Computed values

r2SCAN gives V_F^{0} in TcCs2F6 in P-3m1, no. 164 (27-atom cell) an average outward movement of the atoms coordinating the defect site of -0.017 Å and a max. displacement of host atoms of 0.277 Å. r2SCAN gives v_Ir^{0} in AlIrV6 in Pm-3, no. 200 (32-atom cell) an average outward movement of the atoms coordinating the defect site of 0.004 Å and a max. displacement of host atoms of 0.027 Å.